First-principles data

Calculations on Pd6Ca2Si [R-3m] with DFT-PBEsol (remark: without LO-TO splitting) yield a highest Γ-point phonon frequency of 428 cm⁻¹.
With SevenNet-0 (machine-learned potential), we obtain for Mo3Nb2Ta [P4/mmm] (remark: without LO-TO splitting) a highest Γ-point phonon frequency of 201 cm⁻¹.
With SevenNet-0 (machine-learned potential), we obtain for LuBiO4 [P21/c] (remark: without LO-TO splitting) a highest Γ-point phonon frequency of 623 cm⁻¹.
Calculations on orthorhombic perovskite OsNaO3 with MACE-MPA-0 (machine-learned potential) (remark: without LO-TO splitting) yield a highest Γ-point phonon frequency of 692 cm⁻¹.
Calculations on HfAuN [I4/mmm] with MACE-MPA-0 (machine-learned potential) (remark: without LO-TO splitting) yield a highest Γ-point phonon frequency of 568 cm⁻¹.
With DFT-PBEsol, we obtain for Ga2Ag2Mg2Ba [R-3m] (remark: without LO-TO splitting) a highest Γ-point phonon frequency of 263 cm⁻¹.
Calculations on Ga2Mn2Se5 [P-3m1] with rVV10 (remark: not the ground state; without LO-TO splitting) yield a highest Γ-point phonon frequency of 258 cm⁻¹.
With PET-OMat-S (machine-learned potential), we obtain for Al3AgTi2 [P3m1] (remark: without LO-TO splitting) a highest Γ-point phonon frequency of 296 cm⁻¹.
Calculations on CdLi2SiS4 [I-4] with PET-OMAD-S+D3(BJ) (machine-learned potential) (remark: without LO-TO splitting) yield a highest Γ-point phonon frequency of 514 cm⁻¹.
With DFT-PBEsol, we obtain for AlGaSc4N2 [P-6m2] (remark: without LO-TO splitting) a highest Γ-point phonon frequency of 474 cm⁻¹.
Calculations on Hg2Cd3S4Te [Imm2] with PET-OMat-S (machine-learned potential) (remark: without LO-TO splitting) yield a highest Γ-point phonon frequency of 254 cm⁻¹.
With PET-MAD-S 1.6+D3(BJ) (machine-learned potential), we obtain for Sb6S4Se2Te3 [Cm] (remark: without LO-TO splitting) a highest Γ-point phonon frequency of 261 cm⁻¹.
Calculations on CoCrTi2 [P4/mmm] with DFT-PBEsol (remark: without LO-TO splitting) yield a highest Γ-point phonon frequency of 327 cm⁻¹.
Calculations on Nb5Ru6Pd [Immm] with DFT-PBEsol (remark: without LO-TO splitting) yield a highest Γ-point phonon frequency of 242 cm⁻¹.
With PET-MAD-S 1.6 (machine-learned potential), we obtain for Ir4Mg [I4/m] (remark: without LO-TO splitting) a highest Γ-point phonon frequency of 324 cm⁻¹.
Calculations on NiCo3 [I4/mmm] with DFT (r2SCAN) (remark: without LO-TO splitting) yield a highest Γ-point phonon frequency of 265 cm⁻¹.
With Stillinger-Weber (force field), we obtain for Zn3Hg2S2Te3 [Imm2] (remark: without LO-TO splitting) a highest Γ-point phonon frequency of 415 cm⁻¹.
Calculations on NiCo3Ru2 [P3m1] with PET-OMat-S (machine-learned potential) (remark: without LO-TO splitting) yield a highest Γ-point phonon frequency of 282 cm⁻¹.
With DFT-PBEsol, we obtain for Sn5NiY3 [P-62m] (remark: without LO-TO splitting) a highest Γ-point phonon frequency of 176 cm⁻¹.
Calculations on CuAgSr [I-4m2] with PET-MAD-S 1.6 (machine-learned potential) (remark: without LO-TO splitting) yield a highest Γ-point phonon frequency of 205 cm⁻¹.
Calculations on Tl5F3Br2 [C2/m] with DFT (r2SCAN) (remark: without LO-TO splitting) yield a highest Γ-point phonon frequency of 246 cm⁻¹.
Calculations on Ni5Pt6Mo [Immm] with EAM (force field) (remark: without LO-TO splitting) yield a highest Γ-point phonon frequency of 236 cm⁻¹.
Calculations on Hg3ZnS4 [Cm] with DFT-PBEsol (remark: without LO-TO splitting) yield a highest Γ-point phonon frequency of 308 cm⁻¹.
Calculations on Al6Ag5 [C2/m] with EAM (force field) (remark: without LO-TO splitting) yield a highest Γ-point phonon frequency of 287 cm⁻¹.